Q: What does DFT (r2SCAN) give for the (001) facet of Cs₂Ir₅O₁₀ [P1̄]?
A: The adsorption energy of whole H2 in r2SCAN is -0.11 eV.

Q: What does DFT (r2SCAN) give for the (013) facet of Ba₂ZnS₃ [Pnma]?
A: The adsorption energy of whole H2 in r2SCAN is -0.09 eV.

Task: estimate the DFT (r2SCAN) result for the (001) facet of ZrRu₂Si₂ [I4/mmm].
Answer: adsorption energy of whole H2 in r2SCAN -0.28 eV

Task: estimate the DFT (r2SCAN) result for the (102) facet of Sr₅CaSi₂O₁₀ [P4cc].
Answer: adsorption energy of whole H2 in r2SCAN -0.19 eV

Task: estimate the DFT (r2SCAN) result for the (001) surface of Co3CuGa4 [P4/mmm].
Answer: adsorption energy of whole H2 in r2SCAN -0.19 eV

Task: estimate the DFT (r2SCAN) result for the (001) facet of MoGaAl [I4₁md].
Answer: adsorption energy of whole H2 in r2SCAN -0.67 eV

Task: estimate the DFT (r2SCAN) result for the (112) surface of Ba2LaReO6 [C2/m].
Answer: adsorption energy of whole H2 in r2SCAN -0.12 eV

Task: estimate the DFT (r2SCAN) result for the (111) surface of MgCu4Sn [F-43m].
Answer: adsorption energy of whole H2 in r2SCAN -0.06 eV

Q: What does DFT (r2SCAN) give for the (010) surface of Cu2CdSnTe3Se [Cm]?
A: The adsorption energy of whole H2 in r2SCAN is -0.07 eV.

Task: estimate the DFT (r2SCAN) result for the (001) surface of Tb3Pd3Ga8 [Immm].
Answer: adsorption energy of whole H2 in r2SCAN -0.20 eV

Q: What does DFT (r2SCAN) give for the (211) facet of CaNiSb₂ [I4̄2d]?
A: The adsorption energy of whole H2 in r2SCAN is -0.09 eV.

Q: What does DFT (r2SCAN) give for the (100) facet of AlNbO₄ [I4₁md]?
A: The adsorption energy of whole H2 in r2SCAN is -0.25 eV.

Task: estimate the DFT (r2SCAN) result for the (010) facet of TaGaSi [Cmcm].
Answer: adsorption energy of whole H2 in r2SCAN -0.06 eV

Task: estimate the DFT (r2SCAN) result for the (101) facet of Ti₄PdZnGa₁₀ [P4/mmm].
Answer: adsorption energy of whole H2 in r2SCAN -0.44 eV

Q: What does DFT (r2SCAN) give for the (110) facet of Rh₄Zr₃Te₄ [P4̄3m]?
A: The adsorption energy of whole H2 in r2SCAN is -0.65 eV.

Task: estimate the DFT (r2SCAN) result for the (101) surface of SrZnO2 [Pnma].
Answer: adsorption energy of whole H2 in r2SCAN -0.10 eV

Q: What does DFT (r2SCAN) give for the (011) surface of Co3GeAs2 [Pnma]?
A: The adsorption energy of whole H2 in r2SCAN is -0.30 eV.

Q: What does DFT (r2SCAN) give for the (101̄) facet of Mg₂TaN₃ [C2/m]?
A: The adsorption energy of whole H2 in r2SCAN is -0.06 eV.

Q: What does DFT (r2SCAN) give for the (111) surface of B-Ta2O5 [C2/c]?
A: The adsorption energy of whole H2 in r2SCAN is -0.15 eV.

Task: estimate the DFT (r2SCAN) result for the (0001) facet of Ni₅Zn₃GaAs [R3m].
Answer: adsorption energy of whole H2 in r2SCAN -0.52 eV

Task: estimate the DFT (r2SCAN) result for the (110) facet of Rh₂Cu₂Zn₂Ge [I4/mmm].
Answer: adsorption energy of whole H2 in r2SCAN -0.47 eV

Task: estimate the DFT (r2SCAN) result for the (101̄) facet of RbCr₃O₅ [P2₁/m].
Answer: adsorption energy of whole H2 in r2SCAN -0.19 eV

Task: estimate the DFT (r2SCAN) result for the (131) facet of LiNi₄CrO₆ [C2/m].
Answer: adsorption energy of whole H2 in r2SCAN -0.16 eV

Q: What does DFT (r2SCAN) give for the (107) facet of BiOS [I4/mmm]?
A: The adsorption energy of whole H2 in r2SCAN is -0.06 eV.

Task: estimate the DFT (r2SCAN) result for the (21-34) surface of Y3ScO6 [R-3].
Answer: adsorption energy of whole H2 in r2SCAN -0.14 eV

Task: estimate the DFT (r2SCAN) result for the (01-1) surface of InVO4 [P-1].
Answer: adsorption energy of whole H2 in r2SCAN -0.21 eV